Q: What does r2SCAN give for cleavage through a sheet of Be on Rh sites in the (111) plane of Rh (rhodium) (Fm-3m) (beryllium sheet concentration 4.0/nm², equivalent to 1 in every 4 primitive planar cells, neutral supercell, to be split at an interlayer distance of 2.19 Å, Be in the still intact crystal)?
A: The Bader charge on Be is 1.49 e, the minimum Be-Rh distance is 2.638 Å and the sheet-normal dilatation is -0.06 Å.

Q: What does r2SCAN give for a vacancy of Be in wurtzite BeO (P63mc) (charge -2, atom: Be with 4 O at 1.55 to 1.69 Å, 2.6 Å from the defect)?
A: The ground-state Bader charge of Be is 1.72 e and the defect-induced change in the Bader charge on beryllium is 0.00 e.

Task: estimate the r²SCAN (VASP) result for Be on Ag's site at the intrinsic stacking fault on (111) in Ag (silver) (Fm-3m).
Answer: Bader charge on Be at the site closest to the fault plane 0.8 e, minimum Be–Ag separation for the site nearest the fault plane 2.832 Å, off-center displacement of Be at the site closest to the fault plane 0.00 Å, Bader charge of Be far from the fault 0.8 e, distance from Be to its nearest Ag neighbor in the bulk-like region far from the fault 2.833 Å and Be off-site displacement (far from the fault plane) 0.00 Å

Q: What does r2SCAN give for cleavage through a sheet of Be on Al sites in the (111) plane of Al (aluminum) (Fm-3m) (beryllium sheet concentration 3.63/nm², equivalent to 1 in every 4 primitive planar cells, neutral supercell, to be split at an interlayer distance of 2.30 Å, Be in the still intact crystal)?
A: The Bader charge on Be is 0.37 e, the minimum Be-Al distance is 2.736 Å and the sheet-normal dilatation is -0.14 Å.